compound; system; theory; remark; energy of the conduction valley at 0.21 of the way from Γ to Z relative to the band edge (undoped host) [eV]; change on doping in the energy of the conduction valley at 0.21 of the way from Γ to Z relative to the band edge [eV]; energy of the conduction valley at R relative to the band edge (undoped host) [eV]; change on doping in the energy of the conduction valley at R relative to the band edge [eV]
InAlP2 (P-4m2) with 3.12% C substitution for P (6.8×10²⁰ cm⁻³); ordered alloy, periodic array of neutral dopants, at the undoped r2SCAN lattice, no spin-orbit coupling; TASK on r²SCAN geometries; not checked against measurements; 0.113; -0.025; 0.117; -0.043
InAlP2 (P-4m2) with Ge on 6.25% of the Al sites (6.8×10²⁰ cm⁻³); ordered alloy, periodic array of neutral dopants, at the undoped r2SCAN lattice, no spin-orbit coupling; LAK on r²SCAN geometries; not checked against measurements; 0.137; -0.044; 0.323; 0.012
Si-doped InAlP2 (P-4m2, 6.25% of In sites substituted, 6.8×10²⁰ cm⁻³); ordered alloy, periodic array of neutral dopants, at the undoped r2SCAN lattice, no spin-orbit coupling; LAK on r²SCAN geometries; not checked against measurements; 0.137; -0.047; 0.323; -0.145